First-principles data

Formula, Case, Theory, Remark, Result
reaction CpH* → (Cp)* + H* on Al-terminated D023-ZrAl3(110), -, RPBE//rev-vdW-DF2, -, activation energy from the adsorbed reactant 0.99 eV; energy of the activated complex relative to the reactant in the gas phase 0.62 eV
amorphous InGaZnO_x (In/Ga/Zn molar ratio 1/4/1), "Ga atom (bonded to 6 O; 2.81 Å from the defect) at interstitial H (charge -1; as a hydroxyl; nearest metals Ga at 2.3 Å, Ga at 2.4 Å, Ga at 2.6 Å, Ga at 2.7 Å and Ga at 2.8 Å)", HSE06 on r2SCAN geometries, "such values missed their lab check; a learned potential made the glass; metals trap two of the electrons, and in HSE06 such forms are almost never as stable as charge +1; includes a lasting rearrangement of the glass", ⁷¹Ga C_Q 4.8 MHz